DFT results

| formula | symmetry | functional | result |
|---|---|---|---|
| silicon dioxide (SiO$_{2}$) | C2/m | r²SCAN | nearest neighbours (Si–O) 1.60 Å |
| Rb$_{4}$La$_{3}$CeS$_{8}$ | R-3m | r²SCAN+rVV10 | nearest neighbours (Ce–S) 2.89 Å; nearest neighbours (La–S) 2.91 Å; nearest neighbours (Rb–S) 3.36 Å |
| Pd$_{3}$Pt$_{12}$Zn | P4/mmm | r²SCAN | nearest neighbours (Pt–Pt) 2.74 Å; nearest neighbours (Pt–Zn) 2.74 Å; nearest neighbours (Pd–Pt) 2.77 Å |
| ScPdAgIn | F-43m | r²SCAN | nearest neighbours (Pd–In) 2.87 Å; nearest neighbours (Sc–Ag) 2.87 Å; nearest neighbours (Sc–Pd) 2.87 Å |
| Sc$_{2}$TaC$_{2}$ | C2/c | r²SCAN | nearest neighbours (Ta–C) 2.08 Å; nearest neighbours (Sc–C) 2.32 Å |
| Sc$_{4}$ZrAl$_{2}$ | R-3m | r²SCAN | nearest neighbours (Sc–Al) 2.83 Å; nearest neighbours (Sc–Zr) 2.99 Å |
| Sc$_{4}$NiZn$_{2}$Ga | R-3m | r²SCAN | nearest neighbours (Sc–Ni) 2.73 Å; nearest neighbours (Sc–Zn) 2.78 Å; nearest neighbours (Sc–Ga) 2.88 Å |
| ZrTiSnO6 | P42nm | r²SCAN | nearest neighbours (Ti–O) 1.95 Å; nearest neighbours (Sn–O) 2.06 Å; nearest neighbours (Zr–O) 2.09 Å |
| FePd$_{5}$Se | P4/mmm | r²SCAN | nearest neighbours (Pd–Se) 2.57 Å; nearest neighbours (Fe–Pd) 2.73 Å; nearest neighbours (Pd–Pd) 2.73 Å |
| MgTiIrIn | F-43m | r²SCAN | nearest neighbours (Mg–In) 2.78 Å; nearest neighbours (Mg–Ti) 2.78 Å; nearest neighbours (Ti–Ir) 2.78 Å |
| Ce$_{3}$Ni$_{6}$Si$_{2}$ | Im-3m | r²SCAN | nearest neighbours (Ni–Si) 2.44 Å; nearest neighbours (Ce–Ni) 2.79 Å |
| SrAcAl$_{3}$O$_{7}$ | Cmm2 | r²SCAN | nearest neighbours (Al–O) 1.73 Å; nearest neighbours (Ac–O) 2.47 Å; nearest neighbours (Sr–O) 2.53 Å |